Calculated properties

According to HISS, iron substituting for cobalt (Fe_Co) in FrCoF3 in P6_3/mmc (substitution level 1/6) has a calculated gap between filled and empty levels of 3.510 eV, a net spin moment of the cell of 19 μB and a largest spin moment on one atom of 3.645 μB. At the DD-r²SCANH level, Cd substituting for La (site 2 of 2) in La2W2O9 in P-1 (1 in 4) shows a calculated gap between filled and empty levels of 2.931 eV, a net spin moment of the cell of 1 μB and a largest spin moment on one atom of 0.552 μB. At the rVV10 level, a neutral tellurium monovacancy (V_Te) in PtGeTe in Pca2_1 (supercell size: 24 atoms) shows a calculated gap between filled and empty levels of 0.000 eV. According to HSE06, phosphorus substituting for carbon (P_C) (next to 1 H) in ZnC4H2O4 in C2/c (substitution level 1/16) has a calculated gap between filled and empty levels of 2.157 eV, a net spin moment of the cell of 1 μB and a largest spin moment on one atom of 0.155 μB. According to HSE06, arsenic substituting for selenium (As_Se) (next to 6 Sn) in Pb2Sn4S3Se3 in P-3m1 (substitution level 1/9) has a calculated gap between filled and empty levels of 0.000 eV. According to revTPSS, a neutral antimony monovacancy (V_Sb) (site 2 of 2) in ordered Ga0.5Al0.5Sb in C222 (supercell size: 24 atoms) has a calculated gap between filled and empty levels of 0.000 eV. According to HSE06, neutral interstitial copper (Cu_i) in BaAlGeF in P4/nmm (supercell size: 32 atoms) has a calculated gap between filled and empty levels of 0.000 eV. According to SOGGA11, rhodium substituting for germanium (Rh_Ge) in germanium(IV) sulfide in P4_2/nmc (substitution level 1/8) (remark: doubtful: the moment doesn't fit the electron count, so bands are partly filled on this k-mesh) has a calculated gap between filled and empty levels of 0.000 eV. At the LDA level, nickel substituting for cobalt (Ni_Co) in MoCoGa in F-43m (substitution level 1/8) shows a calculated gap between filled and empty levels of 0.000 eV. According to OFR2, Ga substituting for Pt in ZrSnPtSe6 in P3m1 (1 in 4) has a calculated gap between filled and empty levels of 0.000 eV. According to BEEF-vdW, indium substituting for gallium (In_Ga) (next to 4 N) in Ga2NP in R3m (substitution level 1/16) has a calculated gap between filled and empty levels of 0.000 eV. According to LDA, sulfur substituting for selenium (S_Se) (site 3 of 5) in InGa7Te3Se5 in P3m1 (substitution level 1/15) has a calculated gap between filled and empty levels of 0.193 eV. According to B3PW91, Ce substituting for Sr in SrO2 in Cmcm (1 in 12) has a calculated gap between filled and empty levels of 2.788 eV, a net spin moment of the cell of 2 μB and a largest spin moment on one atom of 0.594 μB. According to HISS, iron substituting for copper (Fe_Cu) in AgCu2BiF8 in I422 (substitution level 1/4) has a calculated gap between filled and empty levels of 2.983 eV, a net spin moment of the cell of 7 μB and a largest spin moment on one atom of 3.546 μB. At the HISS level, neutral interstitial vanadium in VGeO4 in I-4 (supercell size: 30 atoms) shows a calculated gap between filled and empty levels of 1.812 eV, a net spin moment of the cell of 10 μB and a largest spin moment on one atom of 2.422 μB. According to LDA, hafnium substituting for iron (Hf_Fe) in iron trigallide in P4_2/mnm (substitution level 1/8) has a calculated gap between filled and empty levels of 0.090 eV.